Computed values

r²SCAN+rVV10 shifted to the HSE06 gap run on K2SrNpTe4 (P2/m) finished: calculated excess of the optical onset over the energy gap = 0.38 eV, direct optical absorption onset E_onset at 10 μm⁻¹ = 1.79 eV, coefficient of direct absorption for 589 nm light = 14 per μm, ideal solar cell efficiency η (thickness L = 0.5 μm, direct absorption) = 21.4 %
r²SCAN+rVV10 shifted to the HSE06 gap run on Na2PmYTe4 (P2/m) (remark: 4f levels left out) finished: calculated excess of the optical onset over the energy gap = 0.99 eV, direct optical absorption onset E_onset at 10 μm⁻¹ = 2.83 eV, coefficient of direct absorption for 589 nm light = 0.12 per μm, ideal solar cell efficiency η (thickness L = 0.5 μm, direct absorption) = 8.0 %
r²SCAN shifted to the HSE06 gap with spin–orbit coupling run on Bi2Sr3Te2S4 (R-3m) finished: calculated excess of the optical onset over the energy gap = 0.04 eV, direct optical absorption onset E_onset at 10 μm⁻¹ = 1.63 eV, coefficient of direct absorption for 589 nm light = 17 per μm, ideal solar cell efficiency η (thickness L = 0.5 μm, direct absorption) = 20.5 %
r²SCAN+U+rVV10 shifted to the HSE06 gap run on MnAgRbBr6 (P312) finished: calculated excess of the optical onset over the energy gap = 0.18 eV, direct optical absorption onset E_onset at 10 μm⁻¹ = 0.79 eV, coefficient of direct absorption for 589 nm light = 15 per μm, ideal solar cell efficiency η (thickness L = 0.5 μm, direct absorption) = 12.9 %
r²SCAN+rVV10 shifted to the HSE06 gap run on C18H14O (P-1) finished: calculated excess of the optical onset over the energy gap = 0.05 eV, direct optical absorption onset E_onset at 10 μm⁻¹ = 2.67 eV, coefficient of direct absorption for 589 nm light = 0.00 per μm, ideal solar cell efficiency η (thickness L = 0.5 μm, direct absorption) = 9.2 %
r²SCAN+rVV10 shifted to the HSE06 gap run on Fe2Rb4S5 (P-1) finished: calculated excess of the optical onset over the energy gap = 0.08 eV, direct optical absorption onset E_onset at 10 μm⁻¹ = 3.03 eV, coefficient of direct absorption for 589 nm light = 0.00 per μm, ideal solar cell efficiency η (thickness L = 0.5 μm, direct absorption) = 10.5 %
r²SCAN+rVV10 shifted to the HSE06 gap run on Pt2TlS3 (R-3m) finished: calculated excess of the optical onset over the energy gap = 0.08 eV, direct optical absorption onset E_onset at 10 μm⁻¹ = 1.99 eV, coefficient of direct absorption for 589 nm light = 32 per μm, ideal solar cell efficiency η (thickness L = 0.5 μm, direct absorption) = 29.0 %
r²SCAN+rVV10 shifted to the HSE06 gap run on ReTlNa2Cl8 (P2/m) finished: calculated excess of the optical onset over the energy gap = 0.01 eV, direct optical absorption onset E_onset at 10 μm⁻¹ = 0.88 eV, ideal solar cell efficiency η (thickness L = 0.5 μm, direct absorption) = 26.5 %